DFT results

non-crystalline InGaZnO4 formed by cooling at 3 kelvin per picosecond, O atom (bonded to 1 In, 1 Ga and 2 Zn; 3.14 Å from the defect) at an O vacancy holding two H (charge +2; as one H on metal and a hydroxyl; the missing O was bonded to 2 In, 1 Ga and 1 Zn; nearest metals Ga at 1.9 Å, Zn at 2.1 Å, In at 2.3 Å, In at 2.5 Å and Zn at 3.3 Å) | HSE06 on r2SCAN geometries (remark: such values missed their lab check; a learned potential made the glass) | ¹⁷O quadrupole coupling C_Q (eQV_zz/h): -3.63 MHz
the product complex of the gas-phase ligand exchange Pt(CH3)2(cod) + AlH3 → PtH(CH3)(cod) + AlH2(CH3), singlet; cod: 1,5-cyclooctadiene | ωB97X-D3(BJ) | distance between the Al and C atoms that become bonded in the reaction: 1.95 Å | Al-C Mayer bond order (bond formed by the reaction): 1.11
amorphous indium gallium zinc oxide with an atomic ratio of In:Ga:Zn = 5:1:6, In atom (bonded to 5 O at 2.03 to 2.26 Å), defect-free, quenched sample 3 | r2SCAN with semicore states (remark: such values missed their lab check, which had only other elements; a learned potential made the glass) | ¹¹⁵In quadrupole coupling C_Q (eQV_zz/h): 307 MHz
gaseous GeMe3(NH2)⁺, doublet, cation of: aminotrimethylgermane | ωB97X-D3(BJ) | highest Hirshfeld spin population among the methyl ligands: 0.06 | Hirshfeld-integrated spin density on the amide (NH2) ligand: 0.90
a-Si3N4 with 4.3 NH2/nm² and 4.3 NH/nm², reaction N-H* + HfCl4 → N-HfCl3* + HCl at a full inhibitor layer of dichlorodimethylsilane (bound by SiMe2Cl2 + H* → SiC2H6Cl* + HCl; 2.6 per nm²), 1.16 nm² cell, gas at 10 Pa | transition-state theory on ωB97M-V//r2SCAN+rVV10 (remark: not checked against measurements; its edge-sharing tetrahedra may be unusually reactive; one patch of a glass that a learned potential made; the slab has a lower form; with estimated vibrations) | Arrhenius activation energy referenced to the adsorbed state at 250 °C: 1.32 eV | decadic logarithm of the rate coefficient in s⁻¹ for reaction out of the adsorbed state at 250 °C: 0.4 | log10 of the backward rate constant (s⁻¹) at 250 °C: 3.2 | log10 of the probability of reaction per gas-surface collision at 250 °C: -11.4
(21-31) boundary between twin-related grains of close-packed hexagonal Ru | LAK + Landauer transport (remark: the same calculation in r2SCAN missed its lab check) | resistance–area product (RA): 0.779 fΩ m² | mean electron reflectivity: 54.2 % | specific Landauer conductance (per unit area): 0.6955 ×10¹⁵ S/m²
gaseous WBr3, name: tungsten tribromide | ωB97M-V//ωB97X-D3(BJ) | E(anion//anion) − E(anion//neutral): -0.54 eV
SiOCH model surface of methylated a-SiO2 (2.8 Si-CH3/nm², 1.4 OH/nm²), reaction O-H* + HfCp(NMe2)3 → O-Hf(NMe2)3* + CpH (HfCp(NMe2)3 = (cyclopentadienyl)tris(dimethylamido)hafnium), 1.45 nm² cell, gas at 10 Pa | transition-state theory on optB88-vdW//r2SCAN+rVV10 (remark: r2SCAN+rVV10 missed its lab check on sticking probabilities; one patch of a glass that a learned potential made; the slab may have a lower form; with estimated vibrations) | decadic logarithm of the rate coefficient in s⁻¹ for reaction out of the adsorbed state at 250 °C: 3.1